Q: What does r2SCAN+rVV10 give for the reaction SiMe3(NMe2) → SiMe3* + NMe2* (SiMe3(NMe2) = (dimethylamino)trimethylsilane) on amorphous Ta2O5 surface bearing 4.7 OH groups per nm² (simulation cell cross-section 1.27 nm²) (remark: one patch of a glass that a learned potential made; the slab has a lower form)?
A: The q_Bader of the reacting Ta atom at the transition state is 3.00 e, the q_Bader of the reacting O atom at the transition state is -1.34 e, the q_Bader of the reacting Si atom at the transition state is 3.00 e and the q_Bader of the reacting N atom at the transition state is -1.34 e.